Simulation summary

hexagonal TlHf2C (P63/mmc, hexagonal) (uniaxial strain ∥ [0001]: +3%) was studied in PET-OMAD-S (machine-learned potential), where its strain energy equals 9.190 meV/atom and its axial stress under uniaxial loading (tensile positive) equals 5.543 GPa.

Within DFT-HSE06, hexagonal Al3Rh6Y2B (P-6m2, hexagonal) is found to have a formation energy per atom of -1.0 eV per atom.

tetragonal Pd3Co (I4/mmm, tetragonal) was studied in PET-OMat-S (machine-learned potential), where its mean atomic volume equals 14 Å³/atom.

Ti5Mo4 (P-3m1) (+2.4% biaxial strain in the (10-10) plane) was studied in PET-OMat-S (machine-learned potential), where its mean atomic volume equals 16 Å³/atom.

Within DFT-PBEsol, rhombohedral Mg2AsBiO6 (R3, rhombohedral) is found to have a Debye temperature from elastic constants of 483.4 K.

rhombohedral Sn7S6Se (R-3, rhombohedral) was studied in mBEEF (remark: doubtful: it includes the strain energy of another functional's geometry), where its formation energy per atom equals -0.3 eV per atom.

monoclinic Sn2CuAu2Ni3 (Pm, monoclinic) (uniaxial ε_[100] = +2.4%, ε⊥ = 0) was studied in DFT-HSE06, where its calculated bandgap energy equals 0.0 eV.

Within optB88-vdW, monoclinic ordered BiSe1.75S0.25 (Cm, monoclinic) (uniaxial strain ∥ [010]: -2.4%) (remark: doubtful: the differences between the cells may be largely numerical noise or rounding) is found to have a directional harmonic mean hole mass ⟨1/mh*⟩⁻¹ of 0.243 mₑ.

Within rVV10, monoclinic C10H10F6IN2P (C2/m, monoclinic) (under biaxial strain of -1% in the (100) plane) is found to have a strain energy of 0.104 meV/atom and a direction-averaged in-plane stress σip (positive for tension) of -0.144 GPa.

Within r2SCAN-L, trigonal Ga3InAsSb3 (P3m1, trigonal) is found to have a formation energy per atom of -0.2 eV per atom.

Within DFT-r2SCAN, rhombohedral In2YRbCl6 (R3, rhombohedral) (remark: doubtful: it relaxed to a cell whose proportions differ from the given one's by over 8%) is found to have an electron effective mass of 1.07 mₑ.

rhombohedral NbLu2NaO6 (R3, rhombohedral) (R3 atomic arrangement with 75% mixed pairs) was studied in DFT-r2SCAN, where its energy per atom referenced to the R3-ordered phase with 100% unlike pairs equals -15.22 meV/atom.

Within EAM (force field), Ti3Mo2Cu (P4/mmm) is found to have a bulk elastic modulus of 146 GPa.

rhombohedral nickel titanium oxide (NiTiO3) (R32, rhombohedral) (R32 atomic arrangement with 88% mixed pairs) was studied in DFT-r2SCAN (remark: not the ground state), where its cell length a equals 5.003 Å, its lattice constant c equals 27.64 Å, its density ρ equals 5.141 g/cm3 and its average nearest-neighbor distance ⟨dNN⟩ equals 1.955 Å. When NiTiO3 (hexagonal, R-3) is measured, the density is 5 g/cm³ (298 K).

tetragonal Fe8Ir (I4/mmm, tetragonal) was studied in DFT-PBEsol (remark: doubtful), where its mean density of states in a window of roughly ±0.2 eV centred on EF equals 1.435 states/eV per atom, its spin polarization around the Fermi energy equals -1.30 % and its largest atomic spin magnetic moment equals 1.313 Bohr magnetons.

Within optB88-vdW, tetragonal Rh4AlHf5 (P4/mmm, tetragonal) is found to have a calculated bandgap energy of 0.0 eV.